Calculated properties

LAK gives AlB2-type vanadium diboride (#191) a D(E) averaged from about 0.4 eV below to about 0.4 eV above EF of 0.363 states/eV per atom.

N12 predicts that a (110) slab of tetragonal Pd2Sc3 (#123) (9.2 Å thin film) (remark: doubtful: it includes the strain energy of another functional's geometry) has a specific surface energy of 1.3 J/m².

BEEF-vdW gives orthorhombic NiInO3 (#62) a D(E) averaged from about 0.4 eV below to about 0.4 eV above EF of 0.273 states/eV per atom, a spin polarisation in the vicinity of the Fermi level of 22.29 % and a max. atomic spin moment ms of 0.710 μB.

DFT (PBEsol) predicts that orthorhombic ordered Cd0.6Zn0.4S (#44) has an average volume per atom of 22 Å^3/atom.

DFT (PBEsol) predicts that a (10-10) film of Ba2TiMnSe6 (about 12 Å thick, with Te for the outermost Se) has a D(E) averaged from about 0.2 eV below to about 0.2 eV above EF of 0.355 states/eV per atom, a spin polarisation in the vicinity of the Fermi level of 10.25 % and a max. atomic spin moment ms of 2.689 μB.

optB88-vdW gives the neutral aluminum self-interstitial (Al_i) in orthorhombic AlIn3P2Sb2 (#42) (vs. pure elements, 32 atoms/cell) (remark: doubtful: it includes the strain energy of another functional's geometry) a defect formation enthalpy ΔHf of 1.9 eV.

HSE06+D3(BJ) predicts that a freestanding sheet of monoclinic ZrHf3SeTe7 (#8) (1-layer slab) (remark: doubtful) has a calculated electronic band gap of 0.2 eV.

DFT (PBEsol) gives magnesium-site gallium (GaMg) (6-fold site) in ordered inverse spinel magnesium orthotitanate (1-in-8 replacement) a total magnetic moment per cell of 0.999 μB and a max. atomic spin moment ms of 0.248 μB.

r2SCAN meta-GGA gives a neutral calcium vacancy defect (VCa) (site 1 of 2) in trigonal Au2Ca2AsSb (#156) (24-atom supercell) a D(E) averaged from about 0.4 eV below to about 0.4 eV above EF of 0.256 states/eV per atom.

DFT-LDA predicts that trigonal BiGa16Se15 (#156) (remark: doubtful) has a calculated largest spacing between adjacent energy levels near the Fermi level of 0.403 eV.

HSE06 hybrid DFT predicts that monoclinic HgAg2SiS3Se (#8) has a cell length a of 8.013 Å, a unit cell dimension b of 7.917 Å, a cell parameter along the c axis of 7.089 Å, a mass per unit volume of 5.508 g/cm³, a mean nearest-neighbour distance of 2.316 Å and an interaxial angle β in the conventional cell of 123.8 °.

DFT (PBEsol) predicts that tetragonal InAu2Pd (#123) has a D(E) averaged from about 0.4 eV below to about 0.4 eV above EF of 0.406 states/eV per atom.

r2SCAN meta-GGA gives monoclinic Y2SrBaO5 (#8) a θD^el of 387.6 K.

DFT (PBEsol) predicts that a (11-20) slab of trigonal TaHfSi2C4 (#156) (6.5 Å thin film) has an electron affinity χ of 3.4 eV.

DFT (PBEsol) predicts that triclinic Zn3AsPO8 (#1) has a harmonic mean of the directional hole effective masses of 2.091 m₀, a median ħω of optical transitions of 9.780 eV, a Zn3P2O8–Zn3As2O8 mixing energy (P-1 endmembers as reference) of -2.307 meV per atom, a modulus of rigidity (Hill average) of 37.01 GPa, a VRH Young's modulus of 96.52 GPa and a frequency of the highest optical mode at Γ in the computed cell of 1075 cm^-1.

HSE06 hybrid DFT predicts that neutral rhodium on the sodium site (RhNa) (site 2 of 2) in rhombohedral RhLiNa2Cl6 (#146) (30-atom supercell) has a calculated largest spacing between adjacent energy levels near the Fermi level of 2.113 eV, a calculated energy gap between occupied and unoccupied states of 2.113 eV, a total magnetic moment per cell of 2 μB and a max. atomic spin moment ms of 0.793 μB.

DFT (PBEsol) predicts that a (010) slab of orthorhombic Nb2HfP (#63) (14.7 Å thin film) has a specific surface energy of 2.5 J/m².

HSE06 hybrid DFT gives a (10-10) slab of hexagonal GaVO3 (#194) (8.2 Å thin film) (remark: doubtful: it includes the strain energy of another functional's geometry) a specific surface energy of 1.2 J/m².

DD-RSH-CAM gives bismuth-site zinc (ZnBi) (site 3 of 3) in monoclinic InBi3S6 (#8) (1-in-9 replacement) a calculated energy gap between occupied and unoccupied states of 0.000 eV.

rev-vdW-DF2 predicts that a neutral Cu vacancy (site 4 of 5) in AuCu7Sn8 (P2/m) (32-atom cell) has a D(E) averaged from about 0.4 eV below to about 0.4 eV above EF of 0.347 states/eV per atom.

As measured, In0.8Ga0.2As (alloy, F-43m) has a band gap of 0.51 eV (film, 300 K, direct; epitaxial single crystal on (100) GaAs, n = 1e17-1e18 cm-3, electroreflectance). DFT (PBEsol) predicts that a (100) slab of tetragonal ordered In0.8Ga0.2As (#119) (6.4 Å thin film) has a calculated minimum direct energy gap of 0.687 eV.

MACE-MPA-0 (machine-learned potential) gives zirconium-site molybdenum (MoZr) in hexagonal ordered Hf0.5Zr0.5N (#187) (1-in-9 replacement) a substitution energy E_sub of 3.0 eV.

DFT (PBEsol) predicts that a (100) slab of tetragonal CuAu4 (#87) (6.4 Å thin film) (remark: doubtful) has a D(E) averaged from about 0.2 eV below to about 0.2 eV above EF of 0.349 states/eV per atom.

r2SCAN meta-GGA gives SrLa2SnO6 (P21/c) an electron effective mass m* of 0.52 m₀.

PET-OMAD-S (machine-learned potential) gives a (11-20) slab of rhombohedral CuLa2Si (#160) (6.3 Å thin film) a specific surface energy of 1.0 J/m².

PET-OMat-S (machine-learned potential) gives Pb5STe4 (R-3m) an E_form of -0.4 eV/atom.

r2SCAN meta-GGA gives rhombohedral Zn3BeSe3S (#160) a harmonic mean of the directional hole effective masses of 0.374 m₀, a modulus of rigidity (Hill average) of 36.34 GPa, a VRH Young's modulus of 93.26 GPa, a BeZn3Se4–BeZn3S4 mixing energy (P-43m endmembers as reference) of 7.880 meV per atom, a Poisson's ratio (Hill) of 0.283 and a polycrystalline longitudinal sound velocity of 4.998 km s⁻¹.

r2SCAN meta-GGA gives a neutral aluminum vacancy defect (VAl) in orthorhombic Al2In2NP3 (#25) (32-atom supercell) (remark: doubtful: the moment doesn't fit the electron count, so bands are partly filled on this k-mesh) a total magnetic moment per cell of 2.555 μB and a max. atomic spin moment ms of 0.418 μB.

WC predicts that monoclinic InZnLa (#12) has a calculated electronic band gap of 0.0 eV.

DFT (PBEsol) predicts that a (10-10) slab of hexagonal Ga3Ni2RhZr3 (#189) (6.0 Å thin film) has a WF of 3.9 eV.

SOGGA11 predicts that a neutral C-on-Ge antisite (site 3 of 6) in Ge6Si5C3 (Cm) (28-atom cell, from the pure elements) (remark: doubtful: it includes the strain energy of another functional's geometry) has a defect formation enthalpy ΔHf of 1.5 eV.

r2SCAN meta-GGA gives a (010) slab of monoclinic Al3In2P4Sb (#8) (6.1 Å thin film) a VBM depth below vacuum of 5.6 eV.